{"compound": "Zr₂ZnH₂", "space_group": "I4/mmm", "method": "r2SCAN", "theoretical density [g/cm^3]": 6.44, "E_hull (compound itself excluded from the hull) [meV atom⁻¹]": 32, "cohesive energy [eV/atom]": 3.98, "Fermi-level density of states [per eV per atom]": 0.44}
{"compound": "BaCa₂GeF₂", "space_group": "P3̄m1", "method": "r2SCAN", "theoretical density [g/cm^3]": 3.53, "cohesive energy [eV/atom]": 4.37}
{"compound": "Zr₃SnO₈", "space_group": "P2", "method": "r2SCAN", "theoretical density [g/cm^3]": 5.85, "E_hull (compound itself excluded from the hull) [meV atom⁻¹]": 46, "cohesive energy [eV/atom]": 6.82}
{"compound": "Th₂IrReI₂", "space_group": "R3m", "method": "r2SCAN", "theoretical density [g/cm^3]": 9.28, "E_hull (compound itself excluded from the hull) [meV atom⁻¹]": 209, "cohesive energy [eV/atom]": 5.74, "Fermi-level density of states [per eV per atom]": 0.54}
{"compound": "Bi₂WO₆ (bismuth tungstate)", "space_group": "I4̄2m", "method": "r2SCAN+rVV10", "theoretical density [g/cm^3]": 8.28, "E_hull (compound itself excluded from the hull) [meV atom⁻¹]": 169, "cohesive energy [eV/atom]": 5.13, "lab value": "Bi2WO6 (Pca21): density = 9.5 g/cm³"}
{"compound": "K₂Li₂SrP₂", "space_group": "R3̄m", "method": "r2SCAN+rVV10", "theoretical density [g/cm^3]": 2.32, "cohesive energy [eV/atom]": 2.76}
{"compound": "Lu₂ZrF₁₀", "space_group": "C2/m", "method": "r2SCAN", "theoretical density [g/cm^3]": 4.60, "cohesive energy [eV/atom]": 5.94}
{"compound": "NaGaTe₂", "space_group": "I4/mcm", "method": "r2SCAN+rVV10", "theoretical density [g/cm^3]": 5.10, "cohesive energy [eV/atom]": 3.00}
{"compound": "PdTl₃I", "space_group": "Pm3̄m", "method": "r2SCAN+rVV10", "theoretical density [g/cm^3]": 9.17, "cohesive energy [eV/atom]": 2.95, "Fermi-level density of states [per eV per atom]": 0.199}
{"compound": "CsCl-type MgRh", "method": "r2SCAN", "theoretical density [g/cm^3]": 7.17, "E_hull (compound itself excluded from the hull) [meV atom⁻¹]": -80, "cohesive energy [eV/atom]": 4.04, "Fermi-level density of states [per eV per atom]": 0.45}
{"compound": "SrPd₂Ga₃", "space_group": "P6/mmm", "method": "r2SCAN+rVV10", "theoretical density [g/cm^3]": 7.67, "E_hull (compound itself excluded from the hull) [meV atom⁻¹]": 58, "cohesive energy [eV/atom]": 3.97, "Fermi-level density of states [per eV per atom]": 0.47}
{"compound": "BaAgSn", "space_group": "P6₃/mmc", "method": "r2SCAN+rVV10", "theoretical density [g/cm^3]": 6.24, "E_hull (compound itself excluded from the hull) [meV atom⁻¹]": 72, "cohesive energy [eV/atom]": 3.48, "Fermi-level density of states [per eV per atom]": 1.04}
{"compound": "Na₅CN₂", "space_group": "P3̄m1", "method": "r2SCAN", "theoretical density [g/cm^3]": 1.15, "cohesive energy [eV/atom]": 3.05, "Fermi-level density of states [per eV per atom]": 0.21}
{"compound": "TlF", "space_group": "Fm-3m", "method": "r2SCAN+rVV10", "theoretical density [g/cm^3]": 8.86, "E_hull (compound itself excluded from the hull) [meV atom⁻¹]": 64, "cohesive energy [eV/atom]": 3.44, "lab value": "TlF (Pbcm): density = 8.23 g/cm³ (277 K), cohesive energy = 3.02 eV per atom (heats of formation)"}
{"compound": "AgIn2Se3I", "space_group": "P1", "method": "r2SCAN+rVV10", "theoretical density [g/cm^3]": 5.50, "E_hull (compound itself excluded from the hull) [meV atom⁻¹]": 38, "cohesive energy [eV/atom]": 3.10}
{"compound": "YSi (yttrium monosilicide)", "space_group": "Pnma", "method": "r2SCAN", "theoretical density [g/cm^3]": 4.30, "cohesive energy [eV/atom]": 5.03, "Fermi-level density of states [per eV per atom]": 0.454, "lab value": "YSi (BCr type, Cmcm): density = 4.54 g/cm³"}
{"compound": "LaAl₃ (lanthanum trialuminide)", "space_group": "Pm3̄m", "system": "no spin", "method": "r2SCAN+rVV10", "theoretical density [g/cm^3]": 4.20, "cohesive energy [eV/atom]": 4.16, "Fermi-level density of states [per eV per atom]": 0.36, "lab value": "LaAl3 (P63/mmc): density = 4.12 g/cm³ (X-ray density)"}
{"compound": "CaRu₂Ge₂", "space_group": "I4/mmm", "method": "r2SCAN", "theoretical density [g/cm^3]": 7.13, "E_hull (compound itself excluded from the hull) [meV atom⁻¹]": -78, "cohesive energy [eV/atom]": 5.05, "Fermi-level density of states [per eV per atom]": 0.38}
{"compound": "LuScW₂N₆", "space_group": "Pc", "method": "r2SCAN+rVV10", "theoretical density [g/cm^3]": 9.90, "E_hull (compound itself excluded from the hull) [meV atom⁻¹]": 28, "cohesive energy [eV/atom]": 6.63}
{"compound": "Ta2SiCS4", "space_group": "P-3m1", "method": "r2SCAN+rVV10", "theoretical density [g/cm^3]": 6.62, "E_hull (compound itself excluded from the hull) [meV atom⁻¹]": 101, "cohesive energy [eV/atom]": 6.08, "Fermi-level density of states [per eV per atom]": 0.10}
{"compound": "Cs4KLiGa2F12", "space_group": "R-3m", "method": "r2SCAN", "theoretical density [g/cm^3]": 4.47, "E_hull (compound itself excluded from the hull) [meV atom⁻¹]": -6, "cohesive energy [eV/atom]": 4.16}
{"compound": "MgCoB", "space_group": "Pnma", "method": "r2SCAN", "theoretical density [g/cm^3]": 4.62, "cohesive energy [eV/atom]": 4.35, "Fermi-level density of states [per eV per atom]": 0.26}
{"compound": "LaB₂C₄", "space_group": "Cmmm", "method": "PBE", "theoretical density [g/cm^3]": 4.28, "E_hull (compound itself excluded from the hull) [meV atom⁻¹]": 56, "cohesive energy [eV/atom]": 7.14, "Fermi-level density of states [per eV per atom]": 0.16}
{"compound": "BiF3", "space_group": "Pmmn", "method": "r2SCAN", "theoretical density [g/cm^3]": 8.76, "E_hull (compound itself excluded from the hull) [meV atom⁻¹]": 84, "cohesive energy [eV/atom]": 3.76, "lab value": "BiF3 (phase not stated): density = 8.32 g/cm³, cohesive energy = 3.47 eV per atom (heats of formation)"}